First-principles data

## ScGe(010) (Cmcm)/BaTiO₃(112̄0) (R3m)
r2SCAN+rVV10 results
remark: this method failed a lab check: work of separation
work of separation W_sep: 1.49 J/m^2

## Co₂Si(101) (Pnma)/Cu₃Sn(021) (Pmmn), fit 2
r2SCAN+rVV10 results
work of separation W_sep: 3.14 J/m^2
minimum distance across the interface d_min: 2.34 angstrom
contact potential difference Φ(Co₂Si) − Φ(Cu₃Sn): 0.425 eV

## MoO₃(100) (Pnma)/AlSb(110) (F4̄3m)
r2SCAN+rVV10 results
work of separation W_sep: 1.02 J/m^2
minimum distance across the interface d_min: 1.72 angstrom
interface dipole barrier: 2.37 eV

## Rh(111) on ZrSiO4(101) (zircon structure)
r2SCAN+rVV10 results
remark: this method failed a lab check: a work of adhesion's change between two substrates
work of separation W_sep: 1.35 J/m^2
adhesion energy Wad (capped at twice the metal's surface energy): 1.35 J/m^2
contact angle: 120 deg

## GdVO₄(100) (I4₁/amd)/Ge₂As₂Te₅(0001) (P3̄m1)
r2SCAN+rVV10 results
work of separation W_sep: 0.336 J/m^2
minimum distance across the interface d_min: 3.08 angstrom
interface dipole barrier: 0.200 eV

## K₂HgO₂(001) (I4/mmm)/Ge(110) (Fd3̄m), fit 2
r2SCAN+rVV10 results
work of separation W_sep: 0.237 J/m^2
minimum distance across the interface d_min: 3.34 angstrom
interface dipole barrier: -1.72 eV

## Na(100) (Im3̄m)/MnIr(110) (P4/mmm)
r2SCAN+rVV10 results
work of separation W_sep: 1.50 J/m^2
minimum distance across the interface d_min: 2.89 angstrom
contact potential difference Φ(Na) − Φ(MnIr): -2.23 eV

## Ac(100) (Fm3̄m)/Pb₂ZrTiO₆(110) (I4mm) [perovskite (100)]
r2SCAN+rVV10 results
remark: this method failed a lab check: work of separation
work of separation W_sep: 2.51 J/m^2